Calculated properties

Formula & Space group & Case & Theory & Remark & Result \\
\hline
Sc2PdAuAg2 & Amm2 & - & r²SCAN & - & D$_{calc}$ 9.352 g/cm³; average nearest-neighbor distance ⟨d$_{NN}$⟩ 2.836 Å; average nearest-neighbor distance around Au (CN = 10) 2.888 Å; average nearest-neighbor distance around Pd (CN = 10) 2.886 Å \\
half-Heusler ScRhTe & - & - & r²SCAN & - & volume 20.7 Å^3/atom \\
VGaCo$_{2}$ intermetallic & P4/mmm & - & PBEsol & without LO-TO splitting & highest-frequency Γ mode without LO–TO splitting 286 cm-1 \\
LaAlSeS & Pm & (001) biaxial strain, ε = +1.6% & r²SCAN & without LO-TO splitting & highest-frequency Γ mode without LO–TO splitting 324 cm-1 \\